* NiAl(110) (clean surface), surface Al atom (bonded to 6 Ni and 4 Al, and to O of the adsorbate; 0.1 Å above the adsorbate-free surface's top heavy atom; one of 2 alike) beside intact adsorbed W(CO)6, adsorbed at a surface density of 1.08 × 10¹⁴ per cm²: RPBE ΔSCF on r2SCAN+rVV10 geometries (remark: its lab check passed, but had no case like this; its calibration, in a metal, may not carry over; at best metastable, as a reacted form is lower) BE(Al 2p3/2) relative to the Fermi edge with single-line experimental calibration 73.02 eV